| formula | symmetry | theory | reflectance (450 nm) [%] | reflectance (550 nm) [%] | reflectance (633 nm) [%] | reflectance (650 nm) [%] |
|---|---|---|---|---|---|---|
| Ca2Au3Ga5 intermetallic | No. 72 | r2SCAN meta-GGA | 53 | 61 | 62 | 63 |
| calcium platinum germanide (Ca2PtGe2) | No. 12 | r2SCAN meta-GGA | 43 | 40 | 43 | 42 |
| scandium platinum antimonide (Sc5Pt2Sb) | No. 140 | r2SCAN meta-GGA | 38 | 40 | 51 | 52 |
| Sc3AgGa5 intermetallic | No. 189 | r2SCAN meta-GGA | 57 | 55 | 57 | 57 |
| PtAg8Au2 | Immm | r2SCAN meta-GGA | 58 | 68 | 72 | 74 |
| LaMg3Al8 intermetallic | No. 156 | r2SCAN meta-GGA | 77 | 74 | 74 | 74 |
| Cu2AgAu8 intermetallic | No. 65 | r2SCAN meta-GGA | 51 | 62 | 75 | 78 |
| YScPd2 intermetallic | No. 123 | r2SCAN meta-GGA | 30 | 45 | 61 | 63 |
| Nb2V3Ru intermetallic | No. 166 | r2SCAN meta-GGA | 59 | 63 | 64 | 63 |
| SrCa2LaPd intermetallic | No. 123 | r2SCAN meta-GGA | 48 | 60 | 61 | 61 |
| NbPtCu intermetallic | No. 187 | r2SCAN meta-GGA | 64 | 49 | 52 | 54 |
| Y2Rh5ZnGa2 intermetallic | No. 127 | r2SCAN meta-GGA | 45 | 56 | 59 | 59 |
| Sc3Rh3Ge2Si | P-62m | r2SCAN meta-GGA | 46 | 43 | 48 | 49 |
| barium ruthenium iridium silicide (Ba2RuIrSi2) | No. 115 | r²SCAN+rVV10 | 38 | 29 | 35 | 38 |
| ScCu6Al intermetallic | No. 200 | r2SCAN meta-GGA | 53 | 58 | 57 | 57 |
| ScAuZn2 intermetallic | No. 216 | r2SCAN meta-GGA | 45 | 47 | 62 | 66 |
| Mg7Zr intermetallic | No. 187 | r2SCAN meta-GGA | 65 | 63 | 68 | 69 |
| TiMnNiGa | F-43m | r2SCAN meta-GGA | 53 | 52 | 56 | 56 |
| yttrium aluminum telluride (Y4AlTe3) | No. 65 | r²SCAN+rVV10 | 28 | 32 | 34 | 35 |
| samarium gold silicide (SmAu2Si2) | No. 139 | r2SCAN meta-GGA | 50 | 49 | 49 | 49 |
| InSb3 | Amm2 | r²SCAN+rVV10 | 72 | 71 | 69 | 68 |
| ScNi9Zn2 | P4/mmm | r2SCAN meta-GGA | 55 | 65 | 69 | 70 |
| Ti4NbRh3 intermetallic | No. 123 | r2SCAN meta-GGA | 48 | 50 | 52 | 54 |
| YRh2Sn intermetallic | No. 123 | r2SCAN meta-GGA | 42 | 56 | 55 | 54 |
| NiAs-type CuSn | No. 194 | r2SCAN meta-GGA | 78 | 82 | 80 | 79 |
| Ba3Zn2Sn3 | Cmcm | r2SCAN meta-GGA | 40 | 46 | 48 | 49 |
| Mg7Ag2Ga intermetallic | No. 156 | r2SCAN meta-GGA | 78 | 73 | 71 | 70 |
| manganese rhodium hydride (MnRh3H4) | No. 221 | r2SCAN meta-GGA | 58 | 58 | 57 | 56 |
| LaCo intermetallic | No. 166 | r²SCAN+rVV10 | 53 | 56 | 52 | 52 |
| lanthanum scandium oxide (La2Sc2O5) | No. 74 | r2SCAN meta-GGA | 14 | 16 | 18 | 18 |
| CaLaIn4 intermetallic | No. 216 | r2SCAN meta-GGA | 59 | 55 | 61 | 63 |
| BaCaCuGeSi2 | Fmmm | r2SCAN meta-GGA | 42 | 43 | 41 | 41 |